DFT results

We ran r2SCAN on an O atom (bonded to 2 Ga and 1 Zn; 3.85 Å from the defect) at an O vacancy holding two H (charge 0; as two H on metals; the missing O was bonded to 3 Ga; nearest metals Ga at 1.9 Å, Ga at 2.0 Å, Ga at 2.4 Å, Ga at 3.3 Å and Ga at 3.4 Å) in amorphous Ga-Zn oxide (Ga:Zn = 2:1) (remark: such values missed their lab check; a learned potential made the glass) and found that its ¹⁷O QCC (C_Q) is 4.41 MHz and its EFG asymmetry parameter η is 0.83.

We ran LAK on r2SCAN geometries on an O atom (bonded to 2 In and 2 Zn; 3.41 Å from the defect) at an O vacancy holding two H (charge +2; as one H on metal and a hydroxyl; the missing O was bonded to 2 In and 2 Zn; nearest metals Zn at 1.9 Å, In at 2.0 Å, In at 2.3 Å, Zn at 3.0 Å and Zn at 3.5 Å) in amorphous In-Zn-O with In:Zn = 1:2 (remark: such values missed their lab check; a learned potential made the glass; the sign means little, as η is near 1) and found that its ¹⁷O QCC (C_Q) is -1.16 MHz.

We ran r2SCAN on an O atom (bonded to 3 Ga at 1.84 to 1.93 Å) in amorphous In-Ga-O with In:Ga = 1:5 (melt-quench model no. 2, without defects) (remark: such values missed their lab check; a learned potential made the glass) and found that its ¹⁷O QCC (C_Q) is 6.03 MHz and its EFG asymmetry parameter η is 0.14.

We ran r2SCAN on an O atom (bonded to 2 In and 1 Zn; 2.73 Å from the defect) at an O vacancy holding one H (charge -1; as H on metal; the missing O was bonded to 2 In and 1 Ga; nearest metals Ga at 1.5 Å, In at 1.8 Å, In at 2.3 Å, Zn at 3.1 Å and Zn at 3.2 Å) in amorphous InGaZnO4 (cooled at 3 K/ps) (remark: such values missed their lab check; a learned potential made the glass; it may ionize in a larger cell; metals trap two of the electrons, and in HSE06 such forms are almost never as stable as charge +1) and found that its ¹⁷O QCC (C_Q) is 5.16 MHz and its EFG asymmetry parameter η is 0.16.

We ran r2SCAN on an O atom (bonded to 1 In, 1 Ga and 1 Zn; 3.31 Å from the defect) at interstitial H (charge +1; as a hydroxyl; nearest metals Zn at 2.3 Å, In at 2.6 Å, In at 2.8 Å, Ga at 2.8 Å and Zn at 3.3 Å) in amorphous oxide with a metal composition of In:Ga:Zn = 1:1:2 (remark: such values missed their lab check; a learned potential made the glass) and found that its ¹⁷O QCC (C_Q) is 3.80 MHz and its EFG asymmetry parameter η is 0.74.

When an O atom (bonded to 2 In, 1 Ga and 1 Zn; 3.32 Å from the defect) at an O vacancy holding one H (charge +1; as H on metal; the missing O was bonded to 1 In and 2 Ga; nearest metals Ga at 1.8 Å, In at 2.0 Å, Ga at 2.7 Å, Zn at 3.2 Å and In at 3.3 Å) in amorphous oxide with a metal composition of In:Ga:Zn = 2:1:1 is calculated with r2SCAN (remark: such values missed their lab check; a learned potential made the glass), the ¹⁷O QCC (C_Q) is -2.63 MHz and the EFG asymmetry parameter η is 0.28.

When an O atom (bonded to 4 In at 2.11 to 2.18 Å) in amorphous oxide with a metal composition of In:Ga:Zn = 3:1:1 (melt-quench model no. 4, without defects) is calculated with LAK on r2SCAN geometries (remark: such values missed their lab check; a learned potential made the glass), the ¹⁷O QCC (C_Q) is -2.29 MHz.

We ran LAK on r2SCAN geometries on an O atom (bonded to 4 In; 4.00 Å from the defect) at an O vacancy holding two H (charge +2; as one H on metal and a hydroxyl; the missing O was bonded to 3 In and 1 Zn; nearest metals In at 2.0 Å, Zn at 2.1 Å, In at 2.3 Å, In at 2.7 Å and Ga at 3.1 Å) in amorphous oxide with a metal composition of In:Ga:Zn = 4:2:3 (remark: such values missed their lab check; a learned potential made the glass) and found that its ¹⁷O QCC (C_Q) is -3.30 MHz.

When an O atom (bonded to 4 In; 2.94 Å from the defect) at interstitial H (charge -1; as a hydroxyl; nearest metals In at 2.7 Å, In at 2.7 Å, In at 2.7 Å, In at 2.8 Å and In at 2.9 Å) in amorphous In-Ga-O with In:Ga = 3:1 is calculated with LAK on r2SCAN geometries (remark: such values missed their lab check; a learned potential made the glass; it may ionize in a larger cell; metals trap two of the electrons, and in HSE06 such forms are almost never as stable as charge +1), the ¹⁷O QCC (C_Q) is 2.82 MHz.

We ran r2SCAN on an O atom (bonded to 3 In and 1 Ga; 3.86 Å from the defect) (the lower in coupling of 2 such) at interstitial H (charge -1; as a hydroxyl; nearest metals Ga at 2.3 Å, In at 2.6 Å, Ga at 2.7 Å, In at 3.0 Å and Ga at 3.5 Å) in amorphous In-Ga oxide (In:Ga = 2:1) (remark: such values missed their lab check; a learned potential made the glass; it may ionize in a larger cell; metals trap two of the electrons, and in HSE06 such forms are almost never as stable as charge +1; includes a lasting rearrangement of the glass) and found that its ¹⁷O QCC (C_Q) is -2.11 MHz and its EFG asymmetry parameter η is 0.39.

We ran LAK on r2SCAN geometries on an O atom (bonded to 3 In; 3.38 Å from the defect) at an O vacancy (charge 0; the missing O was bonded to 2 In and 1 Ga; nearest metals In at 2.2 Å, In at 2.3 Å, Ga at 2.9 Å, In at 3.0 Å and Zn at 3.4 Å) in amorphous oxide with a metal composition of In:Ga:Zn = 2:3:1 (remark: such values missed their lab check; a learned potential made the glass; it may ionize in a larger cell; the sign means little, as η is near 1) and found that its ¹⁷O QCC (C_Q) is -3.94 MHz.

We ran HSE06 on r2SCAN geometries on an O atom (bonded to 3 In and 1 Zn; 3.39 Å from the defect) at interstitial H (charge +1; as a hydroxyl; nearest metals Zn at 2.7 Å, In at 2.7 Å, In at 2.9 Å, Zn at 3.0 Å and In at 3.2 Å) in amorphous In-Zn oxide (In:Zn = 2:1) (remark: such values missed their lab check; a learned potential made the glass) and found that its ¹⁷O QCC (C_Q) is -1.55 MHz.

When an O atom (bonded to 3 In at 2.02 to 2.32 Å) in amorphous In-Ga-Zn oxide (In:Ga:Zn = 2:2:1) (defect-free, quenched sample 3) is calculated with HSE06 on r2SCAN geometries (remark: such values missed their lab check; a learned potential made the glass), the ¹⁷O QCC (C_Q) is 4.72 MHz.

We ran HSE06 on r2SCAN geometries on an O atom (bonded to 1 In and 2 Ga; 2.44 Å from the defect) at an O vacancy holding one H (charge -1; as H on metal; the missing O was bonded to 1 In and 3 Ga; nearest metals Ga at 1.8 Å, Ga at 2.2 Å, In at 2.2 Å, Ga at 2.4 Å and Ga at 3.0 Å) in amorphous oxide with a metal composition of In:Ga:Zn = 1:3:2 (remark: such values missed their lab check; a learned potential made the glass; metals trap two of the electrons, and in HSE06 such forms are almost never as stable as charge +1; includes a lasting rearrangement of the glass) and found that its ¹⁷O QCC (C_Q) is 5.67 MHz.

When an O atom (bonded to 3 Ga at 1.84 to 2.03 Å) in amorphous In-Ga-O with In:Ga = 1:2 (melt-quench model no. 1, without defects) is calculated with r2SCAN with semicore states (remark: such values missed their lab check; a learned potential made the glass), the ¹⁷O QCC (C_Q) is 6.12 MHz.

When an O atom (neighbours In at 2.03 Å (which has 5 O), Ga at 2.08 Å (4 O), In at 2.14 Å (6 O), In at 2.19 Å (6 O); H at 2.29 Å; 2.29 Å from the defect) at interstitial H (charge -1; as H on metal; nearest metals Ga at 1.8 Å, In at 1.8 Å, Zn at 2.9 Å, In at 3.0 Å and In at 3.3 Å) in amorphous oxide with a metal composition of In:Ga:Zn = 3:1:2 is calculated with LAK on r2SCAN geometries (remark: such values missed their lab check; a learned potential made the glass; usually not the lowest form at this charge), the ¹⁷O QCC (C_Q) is -2.53 MHz and the EFG asymmetry parameter η is 0.49.

When an O atom (bonded to 2 Ga and 1 Zn; 2.70 Å from the defect) at an O vacancy (charge 0; the missing O was bonded to 1 In and 1 Ga; nearest metals Ga at 1.6 Å, In at 1.7 Å, Ga at 2.8 Å, Zn at 3.0 Å and Ga at 3.7 Å) in amorphous In-Ga-Zn oxide (In:Ga:Zn = 1:4:1) is calculated with LAK on r2SCAN geometries (remark: such values missed their lab check; a learned potential made the glass), the ¹⁷O QCC (C_Q) is 4.81 MHz.

When an O atom (bonded to 3 In and 1 Zn; 2.84 Å from the defect) at an O vacancy holding two H (charge 0; as two H on metals; the missing O was bonded to 2 In and 1 Zn; nearest metals In at 2.1 Å, In at 2.1 Å, Zn at 2.2 Å, In at 3.2 Å and Zn at 3.2 Å) in amorphous In-Ga-Zn oxide (In:Ga:Zn = 5:1:3) is calculated with r2SCAN (remark: such values missed their lab check; a learned potential made the glass), the ¹⁷O QCC (C_Q) is -2.22 MHz and the EFG asymmetry parameter η is 0.41.

We ran r2SCAN on an O atom (bonded to 3 In and 1 Zn; 3.19 Å from the defect) at interstitial H (charge -1; as a hydroxyl; nearest metals Zn at 2.1 Å, In at 2.5 Å, In at 2.5 Å, In at 2.6 Å and In at 3.2 Å) in amorphous In-Zn-O with In:Zn = 5:1 (remark: such values missed their lab check; a learned potential made the glass; it may ionize in a larger cell; metals trap two of the electrons, and in HSE06 such forms are almost never as stable as charge +1) and found that its ¹⁷O QCC (C_Q) is -1.85 MHz and its EFG asymmetry parameter η is 0.52.

When an O atom (bonded to 4 Zn; 2.91 Å from the defect) at an O vacancy holding one H (charge +1; as H on metal; the missing O was bonded to 4 Zn; nearest metals Zn at 1.8 Å, Zn at 1.9 Å, Zn at 1.9 Å, Zn at 2.7 Å and Ga at 3.8 Å) in amorphous Ga-Zn oxide (Ga:Zn = 1:5) is calculated with LAK on r2SCAN geometries (remark: such values missed their lab check; a learned potential made the glass), the ¹⁷O QCC (C_Q) is -1.83 MHz.

When an O atom (bonded to 1 Ga and 2 Zn; to 1 Ga and 3 Zn without the defect; 2.98 Å from the defect) at interstitial H (charge +1; as a hydroxyl; nearest metals Zn at 2.4 Å, Ga at 2.5 Å, Zn at 2.6 Å, Zn at 2.8 Å and Zn at 2.9 Å) in amorphous oxide with a metal composition of In:Ga:Zn = 1:3:6 is calculated with HSE06 on r2SCAN geometries (remark: such values missed their lab check; a learned potential made the glass), the ¹⁷O QCC (C_Q) is 3.99 MHz.

When an O atom (bonded to 1 In and 2 Ga; 3.71 Å from the defect) at an O vacancy holding one H (charge +1; as H on metal; the missing O was bonded to 1 In and 3 Ga; nearest metals Ga at 1.8 Å, In at 2.0 Å, Ga at 2.5 Å, Ga at 2.7 Å and Ga at 3.0 Å) in amorphous In-Ga-O with In:Ga = 1:1 is calculated with LAK on r2SCAN geometries (remark: such values missed their lab check; a learned potential made the glass), the ¹⁷O QCC (C_Q) is 3.76 MHz.

When an O atom (bonded to 3 In and 1 Zn at 2.03 to 2.27 Å) in amorphous In-Ga-Zn oxide (In:Ga:Zn = 2:1:2) (defect-free, quenched sample 4) is calculated with r2SCAN with semicore states (remark: such values missed their lab check; a learned potential made the glass), the ¹⁷O QCC (C_Q) is -3.08 MHz.

We ran HSE06 on r2SCAN geometries on an O atom (bonded to 1 Ga and 2 Zn; 2.44 Å from the defect) at interstitial H (charge +1; as a hydroxyl; nearest metals Zn at 2.4 Å, Zn at 2.4 Å, Zn at 2.5 Å, Ga at 2.6 Å and Ga at 2.7 Å) in amorphous Ga-Zn oxide (Ga:Zn = 1:1) (remark: such values missed their lab check; a learned potential made the glass; includes a lasting rearrangement of the glass; the sign means little, as η is near 1) and found that its ¹⁷O QCC (C_Q) is 5.28 MHz.

We ran r2SCAN with semicore states on an O atom (bonded to 1 In and 3 Zn at 2.00 to 2.16 Å) in amorphous In-Zn-O with In:Zn = 1:5 (melt-quench model no. 1, without defects) (remark: such values missed their lab check; a learned potential made the glass) and found that its ¹⁷O QCC (C_Q) is 1.96 MHz.

When an O atom (bonded to 3 In; to 4 In without the defect; 2.73 Å from the defect) at interstitial H (charge -1; as a hydroxyl; nearest metals In at 2.6 Å, In at 2.7 Å, In at 2.8 Å, In at 2.9 Å and In at 3.0 Å) in glassy In2O3 is calculated with r2SCAN (remark: such values missed their lab check; a learned potential made the glass; metals trap two of the electrons, and in HSE06 such forms are almost never as stable as charge +1; includes a lasting rearrangement of the glass), the ¹⁷O QCC (C_Q) is 5.58 MHz and the EFG asymmetry parameter η is 0.39.

We ran HSE06 on r2SCAN geometries on an O atom (bonded to 4 In; 2.75 Å from the defect) at an O vacancy holding one H (charge +1; as H on metal; the missing O was bonded to 3 In and 1 Ga; nearest metals In at 2.1 Å, Ga at 2.2 Å, In at 2.3 Å, In at 2.7 Å and Zn at 3.0 Å) in amorphous In-Ga-Zn oxide (In:Ga:Zn = 4:1:1) (remark: such values missed their lab check; a learned potential made the glass) and found that its ¹⁷O QCC (C_Q) is 3.33 MHz.

When an O atom (bonded to 2 In and 1 Ga; 3.83 Å from the defect) at interstitial H (charge -1; as H on metal; nearest metals In at 1.9 Å, In at 2.3 Å, In at 2.9 Å, Ga at 3.1 Å and Ga at 3.4 Å) in amorphous oxide with a metal composition of In:Ga:Zn = 10:1:1 is calculated with r2SCAN (remark: such values missed their lab check; a learned potential made the glass; usually not the lowest form at this charge), the ¹⁷O QCC (C_Q) is 5.92 MHz and the EFG asymmetry parameter η is 0.20.

We ran r2SCAN on an O atom (bonded to 3 In and 1 Zn; 3.68 Å from the defect) at interstitial H (charge -1; as a hydroxyl; nearest metals In at 2.6 Å, In at 2.6 Å, Zn at 2.7 Å, In at 2.7 Å and Zn at 2.7 Å) in amorphous In-Zn-O with In:Zn = 1:1 (remark: such values missed their lab check; a learned potential made the glass; the structure isn't a minimum in HSE06; it may ionize in a larger cell; metals trap two of the electrons, and in HSE06 such forms are almost never as stable as charge +1; includes a lasting rearrangement of the glass) and found that its ¹⁷O QCC (C_Q) is 2.50 MHz and its EFG asymmetry parameter η is 0.65.

When an O atom (bonded to 1 In, 1 Ga and 1 Zn; 3.22 Å from the defect) at interstitial H (charge -1; as H on metal; nearest metals Ga at 1.6 Å, Ga at 2.4 Å, Ga at 2.7 Å, Ga at 2.8 Å and Zn at 3.4 Å) in amorphous oxide with a metal composition of In:Ga:Zn = 1:2:1 is calculated with HSE06 on r2SCAN geometries (remark: such values missed their lab check; a learned potential made the glass; usually not the lowest form at this charge), the ¹⁷O QCC (C_Q) is 6.17 MHz.